formula	space group	system	method	remark	result
TiOF2	P4/mmm	pressurized to 4.5 GPa	PET-OMAD-S (machine-learned potential)	-	mean atomic volume 13 Å^3/atom
Sr4HfCr3O12	Cmmm	-	DFT-r2SCAN	-	magnetization M 0.1 μB per atom
Cr4N	P-43m	-	PET-OMat-S (machine-learned potential)	without LO-TO splitting	top zone-centre optical mode 590 cm^-1
RuCo2Ni2Si10	R3m	+3.6% biaxial strain in (0001), no Poisson relaxation	DFT-PBEsol	-	avg. NN distance rNN 2.351 Å; minimum distance from Co to its nearest neighbors 2.276 Å; largest Co–ligand distance in the first coordination shell 2.391 Å